First-principles data

PbCd₆O₈ (space group #225)
functional: DFT-r2SCAN
band gap Eg neglecting spin-orbit coupling (r2SCAN): 0.42 eV

RbAuThS₃ (space group #63)
functional: DFT-r2SCAN
band gap Eg neglecting spin-orbit coupling (r2SCAN): 2.58 eV